| formula | space group | functional | refractive index at long wavelengths | electronic permittivity | refractive index at 589 nm | birefringence at long wavelengths | birefringence at 589 nm | Abbe number |
|---|---|---|---|---|---|---|---|---|
| Ba2BiScTi2O9 | Cmmm | r²SCAN shifted to the HSE06 gap | 2.37 | 5.63 | 2.48 | 0.025 | 0.028 | 18 |